Simulation summary

PBEsol gives rutile-structured TiO2 with In-for-Ti and F-for-O substitutions (1 and 1, respectively, per 16-f.u. supercell) (lowest arrangement found, stress-free, space group Cm, the ideal rutile cell's axes a ≤ b, single domain at 0 K and fixed strain) (remark: the same calculation in r2SCAN+rVV10 missed its lab check; functionals disagree on how polar it is; seems to include a switch that may be irreversible; the cell is polar, so this may be a frozen ferroelectric's response; undoped rutile TiO2 comes out much too soft) a permittivity between fields of ±1 MV/cm (along c) of 368, a polarization induced by 1 MV/cm (along c, in the stiffer sense) of 26.64 μC/cm², an energy density stored at 1 MV/cm (along c, in the stiffer sense) of 8.27 J/cm³, a polarization induced by 1 MV/cm (along c, in the softer sense) of 38.40 μC/cm² and an energy density stored at 1 MV/cm (along c, in the softer sense) of 9.58 J/cm³.
transition-state theory on HSE06-D3(BJ)//r2SCAN+rVV10 predicts that the reaction SiH2* → SiH* + H* (decomposition of an adsorbed fragment; the group's H moves to a surface Ge atom that is bonded to its site) bridging neighbouring atoms of two dimers in one row (Ge and Ge) on otherwise clean Ge (001)-2×1 surface with −3.0% in-plane lattice strain (2.41 nm² cell) (remark: r2SCAN+rVV10 missed its lab check on barriers; a state with two lone dangling bonds may have a lower, spin-polarized form) has a log10 of the rate constant of crossing the barrier in s⁻¹ (300 °C) of 2.7, a log10 of the rate constant of crossing the barrier in s⁻¹ (400 °C) of 4.3 and a log10 of the rate constant of crossing the barrier in s⁻¹ (500 °C) of 5.4.
HSE06 ΔSCF on r2SCAN+rVV10 geometries gives a B atom (bonded to 3 Cl, and to O of the surface) of intact adsorbed BCl3 on monoclinic HfO2(001) hydroxylated to 7.6 bridged OH groups/nm² (coverage 0.95 per nm²) (remark: its lab check passed, but had no case like this) a core-level B 1s binding energy (from the vacuum level of the adsorbate-free surface, calibrated to one measured line) of 197.94 eV.
RPBE//rev-vdW-DF2 gives the surface reaction AlClI2* → AlI2* + Cl* over θ-CuAl2(101) (Al/Cu termination) (remark: this method puts whole depositions too far uphill) a reaction energy (each species adsorbed separately) of 0.05 eV.
r2SCAN predicts that Cu_i in sapphire (alumina) (net spin 1 μB at charge 0 and 0 μB at charge -1, in a metastable form at charge 0) (remark: one charge is never the lowest (negative U); one vibration describes it poorly; such values missed their lab check) has a Huang Rhys factor (charge 0, from the geometry of charge -1) of 61, an effective phonon energy (charge 0, along the 0/-1 configuration coordinate) of 33 meV, an effective phonon energy (charge -1, along the 0/-1 configuration coordinate) of 49 meV and an emission width at 0 K (hole capture at charge -1) of 0.67 eV.
rev-vdW-DF2 predicts that a supported Mn_3 cluster on NH2- and NH-covered β-Si3N4(10-10) (4.5 and 4.5 per nm², respectively) (unreacted with the surface) (remark: the same calculation in r2SCAN+rVV10 missed its lab check; may include a change of the surface itself; its magnetic state differs between methods) has an energy of the heaped or upright form less the flat-lying form of -0.03 eV.
LAK on r2SCAN geometries gives an In atom (bonded to 6 O at 2.16 to 2.39 Å) in amorphous In-Ga-O with In:Ga = 2:1 (defect-free, quenched sample 8) (remark: such values missed their lab check, which had only other elements; a learned potential made the glass) a quadrupole coupling C_Q of ¹¹⁵In of 185 MHz.
detailed balance with unit sticking on r2SCAN+rVV10//rev-vdW-DF2 predicts that AlClF2 adsorbed on Al-terminated NiAl(100) (remark: the same calculation in rev-vdW-DF2 missed its lab check on binding energies) has a log10 of the desorption rate constant in s⁻¹ (200 °C) of -15.1, a log10 of the desorption rate constant in s⁻¹ (300 °C) of -9.5 and a log10 of the desorption rate constant in s⁻¹ (400 °C) of -5.6.